Computed values

Calculations on the etch step (*Si)2(*SiCl)Si• + IF5(g) → (*Si)2(*SiCl)SiF + IF4(g) (the dangling bond taking F from IF5) on mono-Cl-terminated Si(100)-(2×1) (one Cl bonded to each dimer atom) (1.18 nm² cell) with r2SCAN+rVV10 (remark: this method missed its lab check on barriers; its electronic state is in doubt; semilocal DFT tends to lower or remove radicals' barriers) yield a reverse barrier from the adsorbed products of 1.89 eV and an overall activation barrier including product desorption (maximum energy increase from any state to a subsequent one) of 0.36 eV.
Calculations on the etch step (*NH)2(*O)SiF + HF(g) + HF(g) → (*NH)(*O)SiF2···*NH2 + HF(g) (HF adding across the Si-N back bond, with a second HF as the proton's relay; NH in place of two of the site's O neighbours) on α-cristobalite SiO2(101) with 4.9 single silanols per nm² (1.63 nm² cell) with r2SCAN+rVV10 (remark: this method missed its lab check on barriers; a higher saddle may lie on the way; the saddle covers only a later part of the step; the saddle covers only part of the step) yield a reverse barrier from the adsorbed products of 0.34 eV.